Simulation summary

rev-vdW-DF2 run on pristine β-Si₃N₄(0001), band of the N-C stretch of CH3 bonded to N (mixed with the rock of CH3 bonded to C; the higher in wavenumber of 2 such; one mode per cell) at the reacting site after the step Hf(NEtMe)4 → Hf(NEtMe)3* + NEtMe*, 1.5 nm² supercell (remark: the product may have lower forms) finished: mean length of the stretching bonds = 1.461 Å
hybrid DFT (HSE06) run on H interstitial in low-density amorphous InGaZnO₄ (4.75 g/cm³), site-averaged value (remark: a learned potential made the glass; not checked against measurements; the RPA puts such levels lower in energy; some of its traps are shallow in r2SCAN, and may ionise in a larger cell) finished: transition level below conduction band (+1/-1) = -0.28 eV, transition level below conduction band (+1/-1, after any downhill hop at each charge) = -0.28 eV